alpha-cristobalite SiO2(101) with 4.9 surface NH2 sites/nm², reaction NH2* + BuSH → SBu* + NH3 (BuSH = butanethiol), 10 Pa gas pressure, 1.63 nm² cell by transition-state theory on rev-vdW-DF2//r2SCAN+rVV10 (remark: this method missed its lab check on sticking probabilities; a higher saddle may lie on the way; the slab has a lower form; the surface is metastable, as it has a lower form) → Arrhenius activation energy of the reaction from the adsorbed state (250 °C) 0.99 eV, log10 of the rate constant of the reaction from the adsorbed state in s⁻¹ (250 °C) 1.2, log10 of the reverse rate constant in s⁻¹ (250 °C) 11.7, log10 of the reaction probability per collision (250 °C) -11.3